{"formula": "Al3CrO6", "sg": "R3", "xc": "r²SCAN+U, with HSE06's ε∞", "maximum thickness-extensional electromechanical coupling k_t² [%]": 0.7, "maximum longitudinal piezoelectric voltage coefficient [mV m/N]": 16.7, "largest ratio of the squared effective piezoelectric coefficient e31,f to the absolute permittivity [GPa]": 1.0, "maximum thickness-shear electromechanical coupling coefficient k² [%]": 1.0}
{"formula": "Cu2MgGeSe4", "sg": "Pmn21", "xc": "DFT (r2SCAN)", "bulk elastic modulus [GPa]": 62}
{"formula": "Mn-Zn compound MnZn8", "sg": "I4/mmm, #139", "case": "(411) facet", "xc": "DFT (r2SCAN)", "remark": "perhaps lowered by a distortion", "E_surf [J/m^2]": 0.84}
{"formula": "Pd-Cu-Al compound PdCu5Al2", "sg": "Pbam, #55", "case": "(120) facet", "xc": "DFT (r2SCAN)", "E_surf [J/m^2]": 1.72}
{"formula": "scandium lead sulfide (Sc2PbS)", "sg": "R-3m, #166", "xc": "DFT (r2SCAN)", "E_form [eV atom⁻¹]": -1.30}
{"formula": "Cu2GaBS4", "sg": "I-4, #82", "xc": "hybrid DFT (HSE06)", "calculated band-gap energy [eV]": 3.10}
{"formula": "Na-Cd compound Na7Cd5", "sg": "C2/m, #12", "xc": "r²SCAN+rVV10", "ρ_calc [g/cm³]": 3.73, "energy relative to competing phases [meV/atom]": 35, "E_coh [eV atom⁻¹]": 1.25, "density of states at the Fermi level [per eV per atom]": 0.40}
{"formula": "GaAlSbAs", "sg": "R3m, #160", "xc": "r²SCAN+rVV10", "elastic shear modulus [GPa]": 37, "elastic modulus (E) [GPa]": 93}
{"formula": "As2Se3", "sg": "Pnma, #62", "xc": "HSE06+D3", "calculated smallest direct gap [eV]": 1.28, "ρ_calc [g/cm³]": 5.62, "energy relative to competing phases [meV/atom]": 23, "observed": "As2Se3 (amorphous): density = 4.62 g/cm³ (bulk glass); As2Se3 (phase not stated): smallest direct gap = 2.2 eV (single crystal, optical absorption and photoconduction)"}
{"formula": "Ca3Ga3TaSi2O14", "sg": "P321", "xc": "hybrid DFT (HSE06)", "net magnetization [Bohr magnetons per atom]": 0.00}
{"formula": "calcium cadmium oxide (CaCd4O5)", "sg": "I4/m, #87", "xc": "DFT (r2SCAN)", "bulk elastic modulus [GPa]": 141}
{"formula": "Ba-Ca-Ga compound Ba3CaGa3", "sg": "P63/mmc, #194", "xc": "DFT (r2SCAN)", "net magnetization [Bohr magnetons per atom]": 0.00}
{"formula": "double perovskite La2MnTiO6", "case": "temperature: 300", "xc": "Boltzmann equation in the hybrid HSE06", "phonon ⟨Γ/ω⟩ at 300 K (HSE06, BTE) [%]": 3.90, "κC/(κP + κC) at 300 K (phonon BTE, HSE06) [%]": 15.00}
{"formula": "ScSbTe3", "sg": "Pnma, #62", "xc": "HSE06+D3", "calculated smallest direct gap [eV]": 1.13, "ρ_calc [g/cm³]": 6.08, "energy relative to competing phases [meV/atom]": 29}
{"formula": "mercury cadmium zinc selenide (Hg2Cd2ZnSe5)", "sg": "C2, #5", "case": "(10-2) facet", "xc": "r²SCAN+rVV10", "E_surf [J/m^2]": 0.41}
{"formula": "Sc-Pd-Ga compound ScPdGa", "sg": "Pnma, #62", "xc": "DFT (r2SCAN)", "ρph(300 K) along the best-conducting direction (r2SCAN, SOC-corrected where applicable) [μΩ-cm]": 36.68}